isolated slab with 6 metal-atom layers built from bulk antipolar Pbca ZrO<sub>2</sub> in the (100) orientation, indexing cell 10.1 Å × 5.3 Å × 5.1 Å, H<sub>2</sub>O uptake of 4 per 27 Å² per side by LDA on r2SCAN+rVV10 geometries (remark: not checked against measurements) -> energy with respect to the bulk monoclinic (P21/c) phase and isolated H<sub>2</sub>O at 0 K -465.0 meV per cation, polymorph energy of the bulk from which the slab was cut, measured from the monoclinic (P21/c) bulk 26.4 meV per cation